{"formula": "tetragonal HfO2 in P42/nmc with La at 6.25% and Sc at 6.25% of the cation sites and O vacancies at 3.12% of the O sites for charge neutrality", "case": "cell and ions relaxed to zero stress, single Hf28La2Sc2O62 SQS cell", "xc": "r2SCAN+rVV10", "remark": "this method missed its lab check; the tetragonal cell is distorted, and is tetragonal only on average", "mean static permittivity (at fixed strain)": 34.4, "lowest principal static permittivity (at fixed strain)": 24.2, "middle principal static permittivity (at fixed strain)": 32.8, "highest principal static permittivity (at fixed strain)": 46.2}
{"formula": "tetragonal polymorph of HfO2 (P42/nmc) with 6.25% of its cation sites taken by Al and 6.25% by Nb", "case": "0% biaxial strain relative to the polar phase's (001) plane, lowest-energy orientation for this phase, one Hf28Al2Nb2O64 SQS cell", "xc": "DFT (LDA)", "remark": "the same calculation in r2SCAN+rVV10 missed its lab check; the tetragonal cell is distorted, and is tetragonal only on average", "mean static permittivity (at fixed strain)": 29.6, "static permittivity normal to the film (at fixed strain, with its fourfold axis in the film's plane)": 40.7, "lowest principal static permittivity (at fixed strain)": 17.4, "middle principal static permittivity (at fixed strain)": 30.4, "highest principal static permittivity (at fixed strain)": 40.9}
{"formula": "O-deficient orthorhombic Pca2_1 Hf0.5Zr0.5O2 with uncompensated vacancies on 1.56% of the O sites", "case": "(111) film, +2% biaxial strain, one Hf16Zr16O63 SQS", "xc": "r2SCAN+rVV10", "remark": "not checked against measurements", "mean static permittivity (at fixed strain)": 25.4, "static permittivity normal to the film (at fixed strain)": 24.0, "mean optical permittivity": 5.08, "static permittivity along the long axis a (at fixed strain)": 21.5, "static permittivity along b (at fixed strain)": 27.4, "static permittivity along the polar axis c (at fixed strain)": 27.2}
{"formula": "polar orthorhombic (Pca21) HfO2", "case": "(001) film at +3% biaxial strain", "xc": "r2SCAN+rVV10", "remark": "not checked against measurements", "mean static permittivity (at fixed strain)": 24.9, "static permittivity normal to the film (at fixed strain)": 24.8, "mean optical permittivity": 4.71, "static permittivity along the long axis a (at fixed strain)": 20.3, "static permittivity along b (at fixed strain)": 29.7, "static permittivity along the polar axis c (at fixed strain)": 24.8}
{"formula": "rutile TiO2/SiO2 (100) superlattice", "case": "repeated bilayer of 5 and 1 cation planes, free of stress, P2/m structure, ideal rutile basis, constant-strain monodomain values at 0 K", "xc": "DFT (PBEsol)", "remark": "the same calculation in r2SCAN+rVV10 missed its lab check; undoped rutile TiO2 comes out much too soft", "mean static permittivity": 145, "static permittivity normal to the layers": 67.9, "static permittivity along a": 68.0, "static permittivity along b": 80.0, "static permittivity along c": 288}
{"formula": "Sr-site-substituted SrHfO3 in the perovskite structure (2 Ba per 8 f.u.)", "case": "single stress-free SQS, space group P21/m, pseudocubic axes a ≤ b ≤ c, single-domain response at 0 K and constant strain", "xc": "DFT (PBEsol)", "remark": "the same calculation in r2SCAN+rVV10 missed its lab check", "mean static permittivity": 33.4, "static permittivity along a": 34.1, "static permittivity along b": 35.3, "static permittivity along c": 30.6}
{"formula": "polar orthorhombic (Pca21) HfO2 with La on 12.5% of the cation sites and compensating vacancies on 3.12% of the O sites", "case": "(001) film at 0% biaxial strain, one quasi-random Hf28La4O62 cell", "xc": "DFT (PBEsol)", "remark": "not checked against measurements", "mean static permittivity (at fixed strain)": 25.5, "static permittivity normal to the film (at fixed strain)": 28.1, "mean optical permittivity": 5.06, "static permittivity along the long axis a (at fixed strain)": 22.8, "static permittivity along b (at fixed strain)": 25.6, "static permittivity along the polar axis c (at fixed strain)": 28.1}
{"formula": "perovskite LaAlO3", "case": "(110) film at +2% biaxial strain, space group C2/c, pseudocubic axes a ≤ b, single domain at 0 K and fixed strain", "xc": "DFT (PBEsol)", "remark": "not checked against measurements", "mean static permittivity": 29.6, "static permittivity normal to the film": 27.5, "static permittivity along a": 28.1, "static permittivity along b": 28.1, "static permittivity along c": 32.6}